{"compound": "IrCrO4", "space_group": "No. 113", "method": "r2SCAN", "volumetric mass density [g/cm^3]": 8.45, "cohesive energy [eV/atom]": 5.24, "electronic density of states at the Fermi level N(EF) [per eV per atom]": 0.41}
{"compound": "Cr2KCl5", "space_group": "No. 123", "method": "PBE", "volumetric mass density [g/cm^3]": 2.01, "cohesive energy [eV/atom]": 3.27}
{"compound": "Ni4DyB4", "space_group": "No. 137", "method": "PBE", "volumetric mass density [g/cm^3]": 8.15, "ΔE vs. competing phases [meV per atom]": 38, "electronic density of states at the Fermi level N(EF) [per eV per atom]": 0.66}
{"compound": "BeLiP", "space_group": "No. 186", "method": "LAK", "volumetric mass density [g/cm^3]": 2.16, "ΔE vs. competing phases [meV per atom]": 56, "measured": "BeLiP (anti-PbFCl type, P4/nmm): density = 1.98 g/cm³"}
{"compound": "SCl4", "space_group": "I-43m", "method": "PBE+D3", "volumetric mass density [g/cm^3]": 2.20}
{"compound": "In2PtCe", "space_group": "No. 63", "method": "r2SCAN", "volumetric mass density [g/cm^3]": 10.07, "ΔE vs. competing phases [meV per atom]": 13, "cohesive energy [eV/atom]": 4.46, "electronic density of states at the Fermi level N(EF) [per eV per atom]": 0.65}
{"compound": "CsSbBSe3", "space_group": "No. 12", "method": "r2SCAN+rVV10", "volumetric mass density [g/cm^3]": 4.58, "ΔE vs. competing phases [meV per atom]": 110, "cohesive energy [eV/atom]": 3.56}
{"compound": "AlPt2K", "space_group": "No. 194", "method": "r2SCAN", "volumetric mass density [g/cm^3]": 7.60, "ΔE vs. competing phases [meV per atom]": 158, "cohesive energy [eV/atom]": 4.47, "electronic density of states at the Fermi level N(EF) [per eV per atom]": 0.42}
{"compound": "Be2EuAs2", "space_group": "No. 164", "method": "r2SCAN", "volumetric mass density [g/cm^3]": 5.78, "ΔE vs. competing phases [meV per atom]": -71, "cohesive energy [eV/atom]": 3.85, "electronic density of states at the Fermi level N(EF) [per eV per atom]": 0.16}
{"compound": "α-BiB3O6", "space_group": "No. 5", "method": "rev-vdW-DF2", "volumetric mass density [g/cm^3]": 4.97, "ΔE vs. competing phases [meV per atom]": 34, "measured": "density = 5.01 g/cm³"}
{"compound": "SnNi2Ce2", "space_group": "No. 71", "method": "PBE", "volumetric mass density [g/cm^3]": 8.22, "ΔE vs. competing phases [meV per atom]": 66, "cohesive energy [eV/atom]": 4.78, "electronic density of states at the Fermi level N(EF) [per eV per atom]": 2.01}
{"compound": "FeLiS2", "space_group": "No. 1", "method": "r2SCAN", "volumetric mass density [g/cm^3]": 2.65, "ΔE vs. competing phases [meV per atom]": 34, "cohesive energy [eV/atom]": 3.95}